Calculations on a shorted capacitor of wurtzite AlN (0001) between SrO-ended SrVO3(001) electrodes (8 cation planes thick, cubic perovskite SrVO3 strained to fit the film, single domain, at the interface that the polarization points away from) with r2SCAN+rVV10 (remark: not checked against measurements; an electrode reconstructed; an interface reacted) yield an areal density of N(film)–V(electrode) contacts of 1.3 per nm², a smallest interatomic separation between film-side N and electrode-side V of 1.63 Å, an average N(film)–V(electrode) bond length of 1.63 Å, an areal density of Al(film)–O(electrode) contacts of 4.0 per nm², a min. contact length (film Al to electrode O) of 1.87 Å and an average Al(film)–O(electrode) bond length of 1.87 Å. Calculations on solid C8H24O12Si8 (SMILES C[Si]12O[Si]3(C)O[Si]4(C)O[Si](C)(O1)O[Si]1(C)O[Si](C)(O2)O[Si](C)(O3)O[Si](C)(O4)O1) (molecular crystal in the R$\bar{3}$ structure, primitive cell of 1 formula unit) with r2SCAN+rVV10//rev-vdW-DF2 (remark: the same calculation in rev-vdW-DF2 missed its lab check on differences between like compounds; melting and decomposition are ignored) yield a decadic logarithm of the saturation pressure p$_{sat}$ in Pa at 25 °C of -10.7, a decadic logarithm of the saturation pressure p$_{sat}$ in Pa at 250 °C of 0.6, a decadic logarithm of the saturation pressure p$_{sat}$ in Pa at 300 °C of 1.9, a decadic logarithm of the saturation pressure p$_{sat}$ in Pa at 350 °C of 3.0 and a sublimation point at 1 Torr of 582 K.